First-principles data

Na2FeSe2 (Ibam), point defect Cu_Fe, 1 in 6
functional: hybrid DFT (HSE06)
remark: not the ground state
calculated maximum gap around the Fermi energy: 1.852 eV
calculated gap between the highest occupied and lowest unoccupied levels: 1.852 eV
total magnetization of the cell: 21 μ_B
maximum local spin moment: 3.677 μ_B

K3Na2I5 (Immm)
functional: GW (G0W0 from r2SCAN)
calculated maximum gap around the Fermi energy: 5.912 eV
calculated gap between the highest occupied and lowest unoccupied levels: 5.912 eV

Co2MoSi3 (R3m)
functional: PBEsol+U
calculated maximum gap around the Fermi energy: 0.248 eV
calculated gap between the highest occupied and lowest unoccupied levels: 0.248 eV

KInP2S7 (C2)
functional: DFT (r2SCAN)
calculated maximum gap around the Fermi energy: 2.516 eV
calculated gap between the highest occupied and lowest unoccupied levels: 2.516 eV

SnS2 (I41/amd), As substituting for Sn, 1 in 8
functional: hybrid DFT (HSE06)
remark: doubtful
calculated maximum gap around the Fermi energy: 0.517 eV
measured: undoped SnS2 (hexagonal, P-3m1): band gap = 2.3 eV

chalcopyrite MgGeAs2, point defect Se_Ge, 1 in 8
functional: revPBE0
calculated maximum gap around the Fermi energy: 1.327 eV
calculated gap between the highest occupied and lowest unoccupied levels: 1.327 eV

ZrO2 (Pca21), Ti substituting for Zr, 1 in 16
functional: hybrid DFT (HSE06)
calculated maximum gap around the Fermi energy: 4.853 eV
calculated gap between the highest occupied and lowest unoccupied levels: 4.853 eV
measured: undoped ZrO2 (phase not stated): band gap = 5.8 eV (indirect)

rhombohedral LaAlO3, point defect P_Al, 25% P
functional: DD-RSH-CAM+SOC
calculated maximum gap around the Fermi energy: 4.672 eV
calculated gap between the highest occupied and lowest unoccupied levels: 4.672 eV
measured: undoped LaAlO3 (perovskite, R-3c): band gap = 5.6 eV